Compound	Symmetry	System	Theory	Remark	Computed largest gap near E_F [eV]	Computed energy separation between the highest filled and lowest empty states [eV]	lab value
S	P3221	Cd substituting for S (site 1 of 2), 11.1% Cd	GW (G0W0@PBEsol)	-	1.786	1.786	undoped S (Fddd): band gap = 2.6 eV (300 K)
Sn2TiPb3O9	P3m1	lead-site indium (InPb) (site 3 of 3), on 1 of 6 sublattice sites	r2SCAN meta-GGA	doubtful: the moment doesn't fit the electron count, so bands are partly filled on this k-mesh	0.640	0.000	-